At the PBEsol level, a (111)-oriented slab of Cd3Pd (thickness ≈ 7 Å, Ag substituted for the outermost Cd) shows an average nearest-neighbor distance of 2.800 Å, a z_max − z_min of the atomic positions of 4.597 Å and a first-neighbor distance from a substitutional site to the film's host atoms of 2.850 Å.
According to PBE+D3(BJ), a freestanding sheet of NbSeTe [P63mc, hexagonal] (1L) has an average nearest-neighbor distance of 2.660 Å, a z_max − z_min of the atomic positions of 3.516 Å and a cell length a of 3.533 Å.
At the PBEsol level, a copper(111) slab (8.3 Å slab) shows an average nearest-neighbor distance of 2.498 Å, a slab thickness d between the centres of the outermost atoms of 6.100 Å and a smallest interatomic separation of 2.498 Å.
According to PBE, a sheet of V3CrO4Cl4 has an average nearest-neighbor distance of 2.097 Å, a z_max − z_min of the atomic positions of 5.150 Å, a cell length a of 6.619 Å, a cell length b of 7.628 Å, a mean Cr–neighbor distance (4 nearest neighbors) of 2.015 Å and a mean V–neighbor distance (4 nearest neighbors) of 2.035 Å.